{"formula": "gas-phase ligand-transfer reaction leading from RhCl(CO)2 + Al(N(CH3)2)3 to Rh(N(CH3)2)(CO)2 + Al(N(CH3)2)2Cl", "xc": "ωB97X-D3(BJ)", "distance between the newly bonded Rh and N atoms in the first product [Å]": 1.91, "Rh-N Mayer BO (bond formed, product 1)": 0.80, "Hirshfeld atomic charge of rhodium in product 1 [e]": 0.22, "new Al–Cl bond length in the second product [Å]": 2.10, "Mayer bond order between the newly bonded Al and Cl atoms in the second product": 1.13, "partial atomic charge of aluminum in the second product (Hirshfeld method) [e]": 0.57}